Simulation summary

formula & symmetry & method & result \\
\hline
Zn$_5$Cu$_4$Fe & P4/mmm, no. 123 & r²SCAN & density of states at the Fermi level 0.30 per eV per atom \\
InAu$_{10}$Ba & Pmmm, no. 47 & r²SCAN & L* 80; color coordinate a* 2; CIE b* 9; C* (CIELAB color) 9 \\
C10H9ClN4OS & P-1 & r²SCAN+rVV10 & 2p orbital population per C atom (occupied states) 2.7; band center ε_2p − E$_{VBM}$ of occupied C states -5.03 eV; 1s orbital population per H atom (occupied states) 0.6; band center ε_1s − E$_{VBM}$ of occupied H states -6.14 eV; 2p orbital population per O atom (occupied states) 4.7; band center ε_2p − E$_{VBM}$ of occupied O states -3.74 eV \\
Co$_5$LiS$_8$ & F$\bar{4}$3m, no. 216 & r²SCAN & mean atoms-in-molecules (AIM) basin volume for Li 3.3 Å³; mean atoms-in-molecules (AIM) basin volume for Co 9.9 Å³; mean atoms-in-molecules (AIM) basin volume for S 20.3 Å³ \\
ZnPdY & Cmcm, no. 63 & r²SCAN & ΔE$_f$ -0.75 eV per atom \\
Ir$_7$Ni$_2$La$_3$ & R$\bar{3}$m, no. 166 & r²SCAN & elastic tensor component C$_{11}$ 293 GPa; elastic tensor component C$_{12}$ 175 GPa; elastic tensor component C$_{13}$ 132 GPa; elastic tensor component C$_{33}$ 302 GPa; elastic tensor component C$_{44}$ 60.3 GPa; elastic tensor component C$_{14}$ 15.4 GPa \\
RbCs$_2$Br$_3$ & P$\bar{3}$m1, no. 164 & r²SCAN+rVV10 & magnitude of the Rb quadrupole coupling constant 3.93 MHz; highest-frequency Rb NQR line 1.97 MHz \\
C13H17BrCl2N2OPtS & P-1 & r²SCAN+rVV10 & 2p orbital population per C atom (occupied states) 2.9; band center ε_2p − E$_{VBM}$ of occupied C states -4.94 eV; 2p orbital population per O atom (occupied states) 4.8; band center ε_2p − E$_{VBM}$ of occupied O states -3.23 eV; 3p orbital population per S atom (occupied states) 2.4; band center ε_3p − E$_{VBM}$ of occupied S states -6.39 eV \\
MnKPO$_3$F$_3$ & P2$_1$/c, no. 14 & r²SCAN+U & hole eff. mass (2° from a) 1.4 mₑ; hole effective mass at 2° from the normal to the ab plane 3.3 mₑ; hole mass along the b-axis 40 mₑ \\
SrBa$_3$Te$_4$ & Cmmm, no. 65 & r²SCAN+rVV10 & K/μ 1.71; P-wave velocity V$_P$ 3.43 km/s; shear-wave speed c$_s$ 1.97 km/s; mean sound speed 2.19 km/s; Debye temperature 188 K; κ$_{ph}$,min 0.34 W m⁻¹ K⁻¹ \\
Al$_2$PtIrMg$_4$ & P$\bar{6}$m2, no. 187 & r²SCAN & calculated bandgap energy 0.00 eV \\
Pu$_2$O$_2$Te & I4/mmm, no. 139 & r²SCAN & ΔE$_f$ -2.92 eV per atom \\
Zn$_5$Rh$_6$Ti & Cmmm, no. 65 & r²SCAN & mean atoms-in-molecules (AIM) basin volume for Ti 8.7 Å³; mean atoms-in-molecules (AIM) basin volume for Rh 16.6 Å³; mean atoms-in-molecules (AIM) basin volume for Zn 10.6 Å³ \\
TiLi$_2$N$_2$ & P$\bar{3}$m1, no. 164 & r²SCAN & calculated smallest valence-to-conduction band separation at the same k-point 1.77 eV \\
HfPt$_2$Si & Cmcm, no. 63 & r²SCAN & ΔE$_f$ -1.09 eV per atom \\
TlAg2MnS4 & I-42m & HSE & calculated spin-resolved band gap (one channel) 2.36 eV \\